First-principles data

compound & system & theory & remark & ΔE$_{TS}$ relative to the clean surface (gas-phase reference for both) [eV] \\
\hline
step HCHO* → CH$_2$* + O* on DMBD-precovered Ru(0001) (1.3 DMBD/nm²) & 1.59 nm² cell, dmbd: 2,3-dimethylbutadiene & RPBE//rev-vdW-DF2 & the clean surface's cell may differ in width & 0.05 \\
elementary step CH$_3$CH$_2$I* → CH$_2$CH$_2$I* + H* over Mo(110) in the presence of 1.7 adsorbed PhEt molecules per nm² & 1.75 nm² cell, PhEt: ethylbenzene & rev-vdW-DF2 & this method missed its lab check on clean surfaces' barriers; the layer rearranges into a higher form than its reference, and a lower one may exist; the search may have missed a lower arrangement of the layer; the clean surface's value is doubtful; the saddle is mainly another motion than the bond's breaking; a reactant or product has no intact minimum; the clean surface's cell may differ in width; further bonds break past the saddle & 0.32 \\
reaction Ir(EtCp)(cod)* + H* → Ir(cod)* + EtCpH* on Ir(211) precovered with 5.5 H per nm² & 1.82 nm² cell, EtCpH: 1-ethylcyclopentadiene, cod: 1,5-cyclooctadiene & optB88-vdW//rev-vdW-DF2 & the same calculation in rev-vdW-DF2 missed its lab check on clean surfaces' barriers; the barrier may be far too high, as the path may not begin at the reactant's lowest pose; the clean surface's value is doubtful; the barrier may be too low, as DFT didn't follow the whole path; the clean surface was searched harder than the layer; only an estimate, as no saddle converged; the clean surface's cell may differ in width & 2.58 \\
reaction Rh(hfac)(CO)2* → Rh(CO)2* + hfac* on Rh(211) precovered with 5.6 O per nm² & 1.78 nm² cell, hfac: hexafluoroacetylacetonate & optB88-vdW//rev-vdW-DF2 & the same calculation in rev-vdW-DF2 missed its lab check on clean surfaces' barriers; it binds differently on the clean surface; DFT didn't follow the whole path; the clean surface's value is doubtful & 2.01 \\